Crystal & System & Method & Remark & Molecular adsorption energy (negative if bound) [eV] \\
\hline
amorphous SiO2 with 4.1 OH per nm², carrying the product of O-H* + RuCpEt(CO)2 → O-Ru(C5H5)(CO)2* + C2H6 & H2 adsorbed, slab cell with a surface area of 1.45 nm² & r²SCAN+rVV10 & not checked against measurements; one patch of a glass that a learned potential made; the precursor's own reaction is doubtful; the slab has a lower form & -0.10 \\
bare tungsten(110) & bis(diethylamino)silane adsorbed, slab cell with a surface area of 1.13 nm² & r²SCAN+rVV10 & crowded by its periodic images & -4.07 \\